Formula & Symmetry & System & Functional & Remark & Result \\
\hline
orthorhombic FeSe & Cmme & +0.75% biaxial strain in the (001) plane & r2SCAN+rVV10 & - & largest atomic spin magnetic moment 2.913 μ_B \\
Sc$_{2}$Ga$_{3}$BN$_{6}$ & Cm & - & PET-OMat-S (machine-learned potential) & - & lowest ω$_{opt}$(Γ) (< 0 if imaginary) -392.4 cm-1 \\
NbMo & Pm-3m & - & rSCAN & - & mean density of states in a window of roughly ±0.2 eV centred on E$_{F}$ 0.562 states/eV per atom; Fermi velocity averaged over the Fermi surface 8.691 10⁵ m/s \\
Sn$_{15}$C & Amm2 & - & DFT (PBE) & - & V/N 33.6 Å³ per atom \\
ReSSe & R3m & - & DFT (LDA) & - & enthalpy of formation -0.30 eV per atom \\
AlTaO$_{4}$ & Pnc2 & - & SevenNet-l3i5 (machine-learned potential) & - & enthalpy of formation -2.88 eV per atom \\
Nb4C3Si & P63/mmc & -3% uniaxial strain along [0001], other dimensions held & DFT (PBEsol) & - & axial stress under uniaxial loading (tensile positive) -11.96 GPa \\
TaWCrC & P-3m1 & P-3m1 site ordering, fraction of unlike pairs = 17% & rSCAN & - & mean density of states in a window of roughly ±0.4 eV centred on E$_{F}$ 0.712 states/eV per atom \\
SrVB3O7 & Cmme & - & PBE+U & - & largest atomic spin magnetic moment 1.910 μ_B \\
FeBi$_{2}$O$_{4}$ & P4/ncc & - & PBE+U & - & enthalpy of formation -1.60 eV per atom \\
Ta3Nb2C5 & Cm & - & DFT (PBE) & - & mean density of states in a window of roughly ±0.2 eV centred on E$_{F}$ 0.811 states/eV per atom \\
TlBr & - & 2D slab, +0.8% equibiaxial in-plane strain & DFT (LDA) & - & E$_{vac}$ − E$_{VBM}$ 5.48 eV \\
ZnSn$_{3}$O$_{4}$ & I4mm & - & optB88-vdW & - & lowest ω$_{opt}$(Γ) (< 0 if imaginary) 88.60 cm-1 \\
In$_{3}$ScN$_{4}$ & P-43m & - & GW (G0W0 from PBEsol) & - & computed bandgap 1.56 eV \\
SnGe$_{10}$Si & Pm & under +1.5% shear between [001] and [010] & DFT (r2SCAN) & doubtful: the gap is so narrow that the bands may be crossed or inverted & computed lowest direct bandgap 0.054 eV \\
CoCuSbP & P3m1 & - & DFT (PBE) & without LO-TO splitting & ω$_{max}$(Γ) 289 cm-1 \\